rev-vdW-DF2 gives the elementary step RuO4* → RuO3* + O* on NH-covered Ru(10-15) with 8.9 preadsorbed NH per nm² (1.35 nm² cell) (remark: this method missed its lab check on clean surfaces' barriers; the layer rearranges into a higher form than its reference, and a lower one may exist; no saddle, as the path falls straight to the products; further bonds break past the saddle) an E_max(proposed path) − E(adsorbed reactant) of 0.23 eV and a maximum energy along the proposed reaction path, relative to the gas-phase reactant of -4.22 eV.
optB88-vdW//rev-vdW-DF2 gives the reaction Zr(CH3O)(MeCp)2(CH2)* → Zr(CH3O)(MeCp)2* + CH2* on Al-terminated D023-ZrAl3(110) (remark: the same calculation in rev-vdW-DF2 missed its lab check; no saddle, and the path may rise further) an E_max(proposed path) − E(adsorbed reactant) of 1.11 eV.
optB88-vdW//rev-vdW-DF2 gives the decomposition of Al(C2H5)2(Cp)* into Al(C2H5)2* and (Cp)* on Al/Ni-terminated NiAl(110) (remark: the same calculation in rev-vdW-DF2 missed its lab check; an adsorbate's ring lies on the surface, and has nearly left its metal; no saddle was found on the path) an E_max(proposed path) − E(adsorbed reactant) of 0.07 eV.
rev-vdW-DF2 gives the step Mo(CO)5* → Mo(CO)4* + CO* on the tetragonal polymorph of MoSi2, (110) facet, Mo/Si-terminated (remark: this method missed its lab check; a pose with a barely broken bond is lower; the barrier may be far too high, as the path may not begin at the reactant's lowest pose; no saddle, as the path falls straight to the products) an E_max(proposed path) − E(adsorbed reactant) of 0.30 eV.